DFT results

formula & system & theory & remark & result \\
\hline
gaseous Fe(C4H6) & name: (butadiene)iron & B2GP-PLYP-D3(BJ)//ωB97X-D3(BJ) & not checked against measurements; spin-contaminated & adiabatic ionization energy 6.40 eV \\
gaseous Sn(NHMe)3 & name: tris(methylamido)tin & ωB97M-V//ωB97X-D3(BJ) & not checked against measurements & adiabatic ionization energy 6.28 eV \\
gaseous SeEt2 & name: diethylselenium & B2GP-PLYP-D3(BJ)//ωB97X-D3(BJ) & not checked against measurements & adiabatic ionization energy 7.97 eV \\
gaseous MoF4(NCO) & name: tetrafluoro(isocyanato)molybdenum & ωB97M-V//ωB97X-D3(BJ) & not checked against measurements & adiabatic ionization energy 9.50 eV \\
gaseous FeF(CO)4 & name: tetracarbonylfluoroiron & ωB97M-V//ωB97X-D3(BJ) & not checked against measurements; far from the other functionals; a ground state's spin is unsure & adiabatic ionization energy 7.43 eV \\
gaseous WO(NMe2) & name: (dimethylamido)oxotungsten & CCSD(T)//ωB97X-D3(BJ) & not checked against measurements; a ground state's spin is unsure & adiabatic ionization energy 7.09 eV; adiabatic EA 1.20 eV; negative-ion vertical detachment energy 1.25 eV \\
gaseous NiCl2(thf) & name: dichloro(tetrahydrofuran)nickel & B2GP-PLYP-D3(BJ)//ωB97X-D3(BJ) & not checked against measurements; DFT may falsely share the charge between the ion's pieces & adiabatic ionization energy (cation is a weakly bound complex of fragments) 8.22 eV \\
gaseous IrH3 & name: iridium trihydride & PBE0-D3(BJ)//ωB97X-D3(BJ) & not checked against measurements & adiabatic ionization energy 8.86 eV; EA_v 0.44 eV; adiabatic EA 0.85 eV; negative-ion vertical detachment energy 2.19 eV \\
gaseous AlMe2(NHtBu) & name: (tert-butylamido)dimethylaluminium & ωB97M-V//ωB97X-D3(BJ) & not checked against measurements & adiabatic ionization energy 7.94 eV \\
gaseous GeClI & name: chloroiodogermylene & CCSD(T)//ωB97X-D3(BJ) & not checked against measurements & adiabatic ionization energy 9.43 eV; adiabatic EA 1.69 eV \\
gaseous GeHF & name: fluorogermylene & r2SCAN-D4//ωB97X-D3(BJ) & not checked against measurements & adiabatic ionization energy 9.61 eV; EA_v 1.00 eV; adiabatic EA 1.11 eV; negative-ion vertical detachment energy 1.18 eV \\
gaseous CFI3 & name: fluorotriiodomethane & PBE0-D3(BJ)//ωB97X-D3(BJ) & not checked against measurements & IP_ad (cation rearranges during geometry optimization) 9.00 eV; EA_v 1.36 eV; adiabatic EA 2.11 eV; negative-ion vertical detachment energy 2.45 eV \\
gaseous Si(O)H2 & name: dihydridooxosilicon & r2SCAN-D4//ωB97X-D3(BJ) & the ion is at best metastable & adiabatic ionization energy 10.40 eV \\
gaseous IrHCl3 & name: trichlorohydridoiridium & ωB97M-V//ωB97X-D3(BJ) & not checked against measurements & adiabatic ionization energy 9.27 eV; EA_v 3.20 eV; adiabatic EA 3.59 eV; negative-ion vertical detachment energy 3.81 eV \\
gaseous Ni(CO) & name: carbonylnickel & ωB97M-V//ωB97X-D3(BJ) & unsure, as CCSD(T) disagrees; the double hybrid and the other functionals disagree & adiabatic ionization energy 7.11 eV \\
gaseous Ni(NH3) & name: amminenickel & ωB97M-V//ωB97X-D3(BJ) & not checked against measurements; a ground state's spin is unsure; spin-contaminated & adiabatic ionization energy 5.64 eV; AEA to a weakly bound anionic complex of fragments 0.58 eV \\
gaseous AsI3 & name: arsenic triiodide & r2SCAN-D4//ωB97X-D3(BJ) & not checked against measurements & adiabatic ionization energy 8.73 eV; adiabatic EA 2.38 eV \\
gaseous HCS & name: thioformyl radical & CCSD(T)//ωB97X-D3(BJ) & - & adiabatic ionization energy 7.57 eV \\
gaseous CrO(OH) & name: hydroxooxochromium & r2SCAN-D4//ωB97X-D3(BJ) & not checked against measurements & adiabatic ionization energy 8.73 eV; EA_v 0.56 eV; adiabatic EA 1.08 eV \\
gaseous W(iPr)F4 & name: tetrafluoro(isopropyl)tungsten & ωB97M-V//ωB97X-D3(BJ) & not checked against measurements & adiabatic ionization energy 8.11 eV \\
gaseous B(CH2SiMe3)Cl & name: chloro(trimethylsilylmethyl)boron & ωB97M-V//ωB97X-D3(BJ) & not checked against measurements & adiabatic ionization energy 5.91 eV \\
gaseous PMe(OSiMe3) & name: methyl(trimethylsiloxo)phosphorus & ωB97M-V//ωB97X-D3(BJ) & not checked against measurements & adiabatic ionization energy 6.69 eV \\
gaseous (CH3)3CNCNC(CH3)3 & - & ωB97M-V//ωB97X-D3(BJ) & not checked against measurements & adiabatic ionization energy 8.22 eV \\
gaseous CHF2CF2OCH2 & - & ωB97M-V//ωB97X-D3(BJ) & not checked against measurements & adiabatic ionization energy 7.76 eV \\